Ti_3 on clean NiSi(010) (space group Pnma, b shortest), lowest-energy structure found, surface reactions included
functional: r2SCAN+rVV10
remark: this method missed its lab check; may include a change of the surface itself; it reacts with the surface, and a lower structure may well be missing; the thin slab distorts; the surface is metastable, as it has a lower form
−E_form per atom of the adsorbed cluster, relative to isolated adatoms (positive = stable): 0.24 eV

the second intermediate in the aqueous cleavage of the Si-O bond of SiF3-OSi(OH)3 (a cluster model of SiO2) by H2O2 (keeping its O-O bond), 3 further explicit waters, etchant at 1 mol/L, associative path; at this point: adduct
functional: ωB97M-V/SMD//B3LYP-D4
Si–O(leaving group) Wiberg bond index: 0.58
IAO partial charge of the central Si: 1.94 e
IAO charge on the leaving O: -1.03 e